Calculated properties

We ran PBEsol+DMFT on CrIrMnSi (space group F-43m) and found that its maximum PM-phase persistent d-shell moment is 3.267 μB and its highest instantaneous on-site magnetic moment of the d electrons is 3.491 μB.
When Ni2Se3Sn (space group P-3m1) is calculated with PBEsol+DMFT, the maximum PM-phase persistent d-shell moment is 0.366 μB, the highest instantaneous on-site magnetic moment of the d electrons is 1.101 μB and the quasiparticle mass renormalisation is 1.352.